Simulation summary

the 2D heterostructure tin selenide/hafnium nitride chloride was studied in r2SCAN+rVV10, where its adhesion energy equals 14.5 meV/Å^2, its interfacial distance equals 3.45 angstrom and its interface dipole Δ equals 0.125 eV.
Within a dielectric-dependent hybrid + SOC, a β-Al$_{1.25}$In$_{0.25}$Ga$_{0.5}$O$_3$/β-AlGaO$_3$ heterostructure, pseudomorphic on β-Ga$_2$O$_3$(001) is found to have a conduction band offset of β-AlGaO$_3$ with respect to β-Al$_{1.25}$In$_{0.25}$Ga$_{0.5}$O$_3$ of 0.226 eV, a calculated E$_g$(β-Al$_{1.25}$In$_{0.25}$Ga$_{0.5}$O$_3$) of 5.92 eV and a calculated E$_g$(β-AlGaO$_3$) of 6.04 eV.
tantalum (110) on BaO-terminated cubic perovskite-structured barium zirconate (001) was studied in r2SCAN+rVV10, where its film–substrate separation equals 2.44 angstrom.
Within r2SCAN with HSE06 band edges, iron germanide/AlGaAs$_2$ (001) (remark: this method failed a lab check: a barrier's change between two contacts on one III–V crystal; this method failed a lab check: a barrier's change between two nitrides or other such compounds on Si or Ge) is found to have a Φ$_{Bn}$ of 0.953 eV and a Φ$_{Bp}$ of 0.786 eV.